Calculated properties

Crystal; Case; Functional; Remark; Result
amorphous InGaZnO4 quenched at 3 K/ps; "O atom (of a hydroxyl; neighbours Zn at 1.93 Å (which has 4 O), Zn at 2.04 Å (4 O), In at 2.23 Å (6 O); H at 0.999 Å; 1.0 Å from the defect) at interstitial H (charge -1; as a hydroxyl; nearest metals Ga at 2.3 Å, Zn at 2.5 Å, Zn at 2.6 Å, In at 3.0 Å and Zn at 3.1 Å)"; r²SCAN; "not checked against measurements; a learned potential made the glass; it may ionize in a larger cell; metals trap two of the electrons, and in HSE06 such forms are almost never as stable as charge +1; without the cell's charged background, about 0.2 eV higher per unit of positive charge; with the core hole its sign may differ"; "initial-state O 1s binding energy relative to the average for oxygen in the defect-free film 0.23 eV; initial-state chemical shift of the O 1s XPS binding energy from the same atom's defect-free value 1.14 eV"
a-In–Ga–Zn–O with cation ratio In:Ga:Zn = 3:2:1; "O atom (bonded to 2 In and 2 Zn; 3.39 Å from the defect) at an O vacancy holding one H (charge -1; as H on metal; the missing O was bonded to 2 In, 1 Ga and 1 Zn; nearest metals Ga at 2.1 Å, In at 2.1 Å, Zn at 2.4 Å, In at 2.5 Å and In at 3.6 Å)"; r²SCAN; "not checked against measurements; a learned potential made the glass; metals trap two of the electrons, and in HSE06 such forms are almost never as stable as charge +1; includes a lasting rearrangement of the glass; without the cell's charged background, about 0.2 eV higher per unit of positive charge; with the core hole its sign may differ"; "initial-state O 1s binding energy relative to the average for oxygen in the defect-free film -0.03 eV; initial-state chemical shift of the O 1s XPS binding energy from the same atom's defect-free value -0.39 eV"
amorphous In-Ga-Zn oxide (In:Ga:Zn = 1:1:2); "O atom (bonded to 2 In and 2 Zn; 2.36 Å from the defect) at interstitial H (charge -1; as H on metal; nearest metals In at 1.8 Å, In at 1.9 Å, Zn at 2.2 Å, Zn at 2.9 Å and Zn at 3.2 Å)"; r²SCAN; "not checked against measurements; a learned potential made the glass; usually not the lowest form at this charge; includes a lasting rearrangement of the glass; without the cell's charged background, about 0.2 eV higher per unit of positive charge; with the core hole its sign may differ"; "initial-state O 1s binding energy relative to the average for oxygen in the defect-free film -0.10 eV; initial-state chemical shift of the O 1s XPS binding energy from the same atom's defect-free value -0.08 eV"
a-In–Ga–Zn–O with cation ratio In:Ga:Zn = 3:1:2; "O atom (bonded to 3 In and 1 Zn; 2.47 Å from the defect) at interstitial H (charge -1; as a hydroxyl; nearest metals Zn at 2.2 Å, In at 2.5 Å, In at 2.7 Å, Ga at 3.3 Å and Ga at 3.3 Å)"; r²SCAN; "not checked against measurements; a learned potential made the glass; the structure isn't a minimum in HSE06; it may ionize in a larger cell; metals trap two of the electrons, and in HSE06 such forms are almost never as stable as charge +1; includes a lasting rearrangement of the glass; without the cell's charged background, about 0.2 eV higher per unit of positive charge; with the core hole its sign may differ"; "initial-state O 1s binding energy relative to the average for oxygen in the defect-free film -0.07 eV; initial-state chemical shift of the O 1s XPS binding energy from the same atom's defect-free value 0.08 eV"
amorphous In-Ga-Zn oxide (In:Ga:Zn = 4:2:3); "O atom (bonded to 1 In and 2 Ga; 3.79 Å from the defect) at an O vacancy holding one H (charge -1; as H on metal; the missing O was bonded to 2 In and 1 Zn; nearest metals In at 1.7 Å, In at 2.1 Å, Zn at 2.1 Å, In at 3.4 Å and In at 3.5 Å)"; r²SCAN; "not checked against measurements; a learned potential made the glass; metals trap two of the electrons, and in HSE06 such forms are almost never as stable as charge +1; without the cell's charged background, about 0.2 eV higher per unit of positive charge; with the core hole its sign may differ"; "initial-state O 1s binding energy relative to the average for oxygen in the defect-free film 0.45 eV; initial-state chemical shift of the O 1s XPS binding energy from the same atom's defect-free value -0.35 eV"
a-In–Ga–Zn–O with cation ratio In:Ga:Zn = 1:1:4; "O atom (bonded to 1 In, 1 Ga and 2 Zn; 3.20 Å from the defect) at interstitial H (charge -1; as H on metal; nearest metals Zn at 1.6 Å, Zn at 1.7 Å, Zn at 2.9 Å, Ga at 3.2 Å and In at 3.5 Å)"; r²SCAN; "not checked against measurements; a learned potential made the glass; usually not the lowest form at this charge; includes a lasting rearrangement of the glass; without the cell's charged background, about 0.2 eV higher per unit of positive charge; with the core hole its sign may differ"; "initial-state O 1s binding energy relative to the average for oxygen in the defect-free film 0.74 eV; initial-state chemical shift of the O 1s XPS binding energy from the same atom's defect-free value 0.01 eV"
all-amorphous SiO2-on-InGaZnO4 stack; model's only O atom bonded to three Ga and one In in the amorphous InGaZnO4 in a stack; PBEsol on HSE06 geometries; "atoms' shifts narrowly missed their lab check; one small model of the interface"; initial-state O 1s chemical shift referenced to the mean peak position inside the amorphous InGaZnO4 layer 0.44 eV
Ga2O3 with an amorphous structure; "O atom (bonded to 3 Ga; 2.73 Å from the defect) at an O vacancy (charge 0; the missing O was bonded to 3 Ga; nearest metals Ga at 1.6 Å, Ga at 1.6 Å, Ga at 3.0 Å, Ga at 3.1 Å and Ga at 3.8 Å)"; r²SCAN; "not checked against measurements; a learned potential made the glass; with the core hole its sign may differ"; "initial-state O 1s binding energy relative to the average for oxygen in the defect-free film -0.08 eV; initial-state chemical shift of the O 1s XPS binding energy from the same atom's defect-free value 0.01 eV"
a-In–Ga–Zn–O with cation ratio In:Ga:Zn = 2:3:1; "O atom (bonded to 1 In, 1 Ga and 2 Zn; 3.98 Å from the defect) at an O vacancy holding one H (charge -1; as H on metal; the missing O was bonded to 1 In and 2 Ga; nearest metals Ga at 2.0 Å, In at 2.1 Å, Ga at 2.2 Å, Ga at 2.6 Å and Ga at 3.4 Å)"; r²SCAN; "not checked against measurements; a learned potential made the glass; it may ionize in a larger cell; metals trap two of the electrons, and in HSE06 such forms are almost never as stable as charge +1; without the cell's charged background, about 0.2 eV higher per unit of positive charge; with the core hole its sign may differ"; "initial-state O 1s binding energy relative to the average for oxygen in the defect-free film 0.20 eV; initial-state chemical shift of the O 1s XPS binding energy from the same atom's defect-free value 0.01 eV"
amorphous Ga-Zn mixed oxide with a molar Ga-to-Zn ratio of 1:1; "O atom (bonded to 1 Ga and 2 Zn; to 2 Ga and 2 Zn without the defect; 3.31 Å from the defect) at interstitial H (charge +1; as a hydroxyl; nearest metals Ga at 2.4 Å, Ga at 2.6 Å, Zn at 2.6 Å, Zn at 2.6 Å and Zn at 2.6 Å)"; r²SCAN; "not checked against measurements; a learned potential made the glass; includes a lasting rearrangement of the glass; without the cell's charged background, about 0.2 eV higher per unit of positive charge; with the core hole its sign may differ"; "initial-state O 1s binding energy relative to the average for oxygen in the defect-free film -0.19 eV; initial-state chemical shift of the O 1s XPS binding energy from the same atom's defect-free value -0.31 eV"
amorphous In-Ga-Zn oxide (In:Ga:Zn = 10:1:1); "O atom (bonded to 3 In and 1 Zn; 3.09 Å from the defect) at interstitial H (charge -1; as a hydroxyl; nearest metals Zn at 2.5 Å, In at 2.6 Å, In at 2.7 Å, In at 3.4 Å and In at 3.6 Å)"; r²SCAN; "not checked against measurements; a learned potential made the glass; it may ionize in a larger cell; metals trap two of the electrons, and in HSE06 such forms are almost never as stable as charge +1; includes a lasting rearrangement of the glass; without the cell's charged background, about 0.2 eV higher per unit of positive charge; with the core hole its sign may differ"; "initial-state O 1s binding energy relative to the average for oxygen in the defect-free film 0.11 eV; initial-state chemical shift of the O 1s XPS binding energy from the same atom's defect-free value -0.23 eV"
amorphous In-Zn mixed oxide with a molar In-to-Zn ratio of 1:5; "O atom (bonded to 1 In and 3 Zn; 2.89 Å from the defect) at interstitial H (charge -1; as a hydroxyl; nearest metals Zn at 2.3 Å, Zn at 2.3 Å, Zn at 2.6 Å, Zn at 2.7 Å and Zn at 2.9 Å)"; r²SCAN; "not checked against measurements; a learned potential made the glass; it may ionize in a larger cell; metals trap two of the electrons, and in HSE06 such forms are almost never as stable as charge +1; without the cell's charged background, about 0.2 eV higher per unit of positive charge; with the core hole its sign may differ"; "initial-state O 1s binding energy relative to the average for oxygen in the defect-free film -0.07 eV; initial-state chemical shift of the O 1s XPS binding energy from the same atom's defect-free value -0.05 eV"
a-In–Ga–Zn–O with cation ratio In:Ga:Zn = 1:3:6; "O atom (bonded to 2 Ga and 1 Zn; 2.91 Å from the defect) at interstitial H (charge +1; as a hydroxyl; nearest metals Zn at 2.5 Å, Zn at 2.5 Å, In at 2.7 Å, Ga at 2.9 Å and Zn at 3.0 Å)"; r²SCAN; "not checked against measurements; a learned potential made the glass; the structure isn't a minimum in HSE06; without the cell's charged background, about 0.2 eV higher per unit of positive charge; with the core hole its sign may differ"; "initial-state O 1s binding energy relative to the average for oxygen in the defect-free film 0.07 eV; initial-state chemical shift of the O 1s XPS binding energy from the same atom's defect-free value 0.05 eV"
a-In–Ga–Zn–O with cation ratio In:Ga:Zn = 3:1:1; "O atom (bonded to 1 In, 1 Ga and 1 Zn; 2.78 Å from the defect) at an O vacancy holding two H (charge 0; as two H on metals; the missing O was bonded to 3 In; nearest metals In at 2.0 Å, In at 2.2 Å, In at 2.5 Å, Zn at 2.6 Å and In at 3.6 Å)"; r²SCAN; "not checked against measurements; a learned potential made the glass; with the core hole its sign may differ"; "initial-state O 1s binding energy relative to the average for oxygen in the defect-free film -0.78 eV; initial-state chemical shift of the O 1s XPS binding energy from the same atom's defect-free value 0.00 eV"
a-In–Ga–Zn–O with cation ratio In:Ga:Zn = 2:1:1; "O atom (bonded to 2 In, 1 Ga and 1 Zn; 3.60 Å from the defect) at an O vacancy (charge +2; the missing O was bonded to 2 In, 1 Ga and 1 Zn; nearest metals Zn at 2.2 Å, Ga at 2.4 Å, In at 2.4 Å, In at 2.6 Å and Zn at 3.5 Å)"; r²SCAN; "not checked against measurements; a learned potential made the glass; without the cell's charged background, about 0.2 eV higher per unit of positive charge; with the core hole its sign may differ"; "initial-state O 1s binding energy relative to the average for oxygen in the defect-free film 0.00 eV; initial-state chemical shift of the O 1s XPS binding energy from the same atom's defect-free value 0.00 eV"
amorphous In-Zn mixed oxide with a molar In-to-Zn ratio of 1:3; "O atom (bonded to 1 In and 3 Zn; 3.32 Å from the defect) at an O vacancy (charge +2; the missing O was bonded to 1 In and 3 Zn; nearest metals In at 2.1 Å, Zn at 2.3 Å, Zn at 2.7 Å, Zn at 3.1 Å and Zn at 3.2 Å)"; r²SCAN; "not checked against measurements; a learned potential made the glass; without the cell's charged background, about 0.2 eV higher per unit of positive charge; with the core hole its sign may differ"; "initial-state O 1s binding energy relative to the average for oxygen in the defect-free film 0.34 eV; initial-state chemical shift of the O 1s XPS binding energy from the same atom's defect-free value 0.16 eV"